Computed values

[r²SCAN] HfB2 in P6/mmm, AlB2-type crystal, [0001] tensile test, cell otherwise free to relax: bond distance r_Hf–B (bond with the largest elongation, ε_tensile = 27.5%) = 2.833 Å, bond distance r_Hf–B (bond with the largest elongation, ε_tensile = 30%) = 2.865 Å, bond distance r_Hf–B (bond with the largest elongation, ε_tensile = 32.5%) = 2.898 Å, bond distance r_Hf–B (bond with the largest elongation, ε_tensile = 35%) = 2.932 Å, bond distance r_Hf–B (bond with the largest elongation, ε_tensile = 37.5%) = 2.966 Å, bond distance r_Hf–B (bond with the largest elongation, ε_tensile = 40%) = 3.000 Å